1. ScMnAsO (P4/nmm): DFT-r2SCAN electron mass (in the ab plane) 2.8 m_e, electron mass (along c) 1.9 m_e
2. Tl2MnF5·H2O (Cmcm): r²SCAN+U+rVV10 electron mass (along b) 2.5 m_e, electron mass (along a) 2.7 m_e
3. EuHfO3 (Imma): DFT-r2SCAN electron mass (along a) 0.39 m_e, electron mass (along c) 0.44 m_e, electron mass (along b) 0.89 m_e
4. C20H22Cl2N2O6PdS2 (P-1): r²SCAN+rVV10 electron mass (at 15° from the normal to the bc plane) 3.8 m_e, electron mass (at 22° from b) 13 m_e, electron mass (at 20° from the normal to the ab plane) 23 m_e